Simulation summary

compound  symmetry  case  method  remark  result
C4Si3W  P3m1  +2.25% biaxial strain in the (0001) plane, other dimensions held  r2SCAN  doubtful  strain energy 18.92 meV per atom
MgSSnTe  R3m  -0.5% biaxial strain in the (0001) plane  rev-vdW-DF2  -  strain energy 0.355 meV per atom; average in-plane stress (tensile positive) -0.427 GPa
LiI  Fm-3m  -2% biaxial strain in the (001) plane  PBEsol  -  strain energy 3.559 meV per atom; average in-plane stress (tensile positive) -1.108 GPa
K2NiF4-type distrontium stannate  I4/mmm  -0.8% biaxial strain in the (110) plane  PET-OMAD-S (machine-learned potential)  -  strain energy 1.349 meV per atom; average in-plane stress (tensile positive) -1.850 GPa